vdW-DF3-opt1 gives a neutral Si-site vacancy (site 2 of 3) in Ge2 Si3 Sn3 in P3m1 (32-atom supercell, elemental reference states) (remark: doubtful: it includes the strain energy of another functional's geometry) an E_f of 0.94 eV.

r²SCAN gives a neutral Ag-site vacancy (next to 12 Ag) in Ag7 Cr1 in Fm-3m (in the chromium-rich limit, using a cell of 32 atoms) an E_f of 0.98 eV.

PET-MAD-S 1.6 (machine-learned potential) gives a neutral In-on-Au antisite (next to 4 Ag and 4 In) in Ag2 Au3 In4 in P3m1 (36-atom supercell, elemental reference states) an E_f of 0.26 eV.

MACE-MPA-0 (machine-learned potential) gives a neutral O-site vacancy (next to 1 Sn and 3 Zn) in Mg1 O8 Sn2 Zn3 in Imm2 (28-atom supercell, elemental reference states) an E_f of 4.27 eV.

GAM gives the neutral H interstitial in Cu1 O6 Ru2 in P4_2/mnm (36-atom supercell, elemental reference states) (remark: doubtful: it includes the strain energy of another functional's geometry) an E_f of -0.84 eV.

PBEsol predicts that a neutral Br-site vacancy in a sheet of Br6 Cu2 Sn1 (36-atom supercell, elemental reference states) has an E_f of 1.41 eV.

PBEsol gives a neutral Mo-on-Mn antisite in Mn1 Mo1 V2 in P4/mmm (32-atom supercell, elemental reference states) an E_f of 0.32 eV.

r2SCAN+rVV10 predicts that a neutral Sr-site vacancy in Ba2 Ga2 Sr1 Zn2 in R-3m (28-atom supercell, elemental reference states) has an E_f of 3.36 eV.

r²SCAN predicts that a neutral O-site vacancy in La4 O1 Sn2 in P2_1/m (28-atom supercell, elemental reference states) has an E_f of 6.23 eV.

mBEEF predicts that a neutral Ga-site vacancy (site 1 of 3) in Al1 As2 Ga1 in P3m1 (48-atom supercell, elemental reference states) (remark: doubtful: it includes the strain energy of another functional's geometry) has an E_f of 3.77 eV.

r²SCAN gives a neutral Ca vacancy in Ca2CuGa3Al4 in P-4m2 (30-atom cell, from the pure elements) an E_f of 2.80 eV.

LDA gives a neutral B-on-S antisite (site 1 of 3) in Ag2 B1 S4 Sb1 in Pmn2_1 (32-atom supercell, elemental reference states) (remark: doubtful: it includes the strain energy of another functional's geometry) an E_f of 3.92 eV.

MACE-MPA-0 (machine-learned potential) gives a neutral O interstitial in PtTiNb2S8 in P3m1 (36-atom cell, from the pure elements) (remark: doubtful: it includes the strain energy of another functional's geometry) an E_f of -0.33 eV.

SevenNet-0 (machine-learned potential) gives a neutral C-on-N antisite (next to 6 Nb) in C2 N3 Nb2 Ta3 in P3m1 (40-atom supercell, elemental reference states) an E_f of 1.58 eV.

r²SCAN gives the neutral C interstitial in Cu1 Ni3 Sb4 Sr2 in P-4m2 (30-atom supercell, elemental reference states) an E_f of 2.61 eV.

PET-OMat-S+D3(BJ) (machine-learned potential) gives a neutral Sr-site vacancy in In2 N2 Sr1 in P6_3/mmc (40-atom supercell, elemental reference states) an E_f of 3.91 eV.

SevenNet-0 (machine-learned potential) predicts that a neutral Au-site vacancy (site 2 of 2) in As1 Au1 Sr1 in P-6m2 (36-atom supercell, elemental reference states) has an E_f of 0.61 eV.

PBEsol predicts that a neutral Ga-site vacancy in Ga1 Ge1 Sn1 Y2 in P2_1/m (30-atom supercell, elemental reference states) has an E_f of 1.18 eV.

MACE-MPA-0 (machine-learned potential) predicts that the neutral N interstitial in Mn1 Pt9 Sc2 in P4/mmm (24-atom supercell, elemental reference states) has an E_f of 2.07 eV.

HSE06 gives a neutral Sr vacancy (22-fold site) in Sr2ScO3F in P4/nmm (28-atom cell, from the pure elements) (remark: doubtful: it includes the strain energy of another functional's geometry) an E_f of 8.98 eV.

PBEsol predicts that a neutral H vacancy in HCoO2 in R-3m (64-atom cell, from the pure elements) (remark: doubtful: the cell's symmetry or starting geometry may have kept it from a lower structure) has an E_f of 1.52 eV.

LDA predicts that a neutral Mo-site vacancy (next to 8 Mo) in Mo2 Ta1 in P4/mmm (in the tantalum-rich limit, using a cell of 24 atoms) (remark: doubtful: it includes the strain energy of another functional's geometry) has an E_f of 4.45 eV.

HSE06 gives a neutral Pt-on-Al antisite in Al1 Mg1 Pt6 in P4/mmm (32-atom supercell, elemental reference states) (remark: doubtful: it includes the strain energy of another functional's geometry) an E_f of 3.81 eV.

PET-OMAD-S (machine-learned potential) predicts that a neutral Sr vacancy (4-fold site) in Sr4ZnIn in P4/mmm (24-atom cell, from the pure elements) (remark: doubtful: a label or description may not fit the structure that was computed) has an E_f of 1.25 eV.